crystal & symmetry & method & volume [Å3/atom] \\
\hline
PtRhCaSi$_{2}$ & I$\bar{4}$m2 & SevenNet-l3i5 (machine-learned potential) & 17.3 \\